Simulation summary

formula; space group; system; functional; result
Co₂RbSe₂; I4/mmm; S-for-Se substitution, 1 of 10 replaced; GGA-PBEsol; ΔE_sub -0.54 eV
LaFAt₂; R3m; free-standing 2D crystal, thickness of 2 layers; r2SCAN+D3(BJ); cleaving energy 0.24 J/m2